Al2SiO5 (Pnnm), +3.6% shear strain between [100] and [001] | r²SCAN | mean NN distance: 1.698 Å | shortest Si nearest-neighbour distance: 1.620 Å | longest Si–neighbour distance in the first coordination sphere: 1.644 Å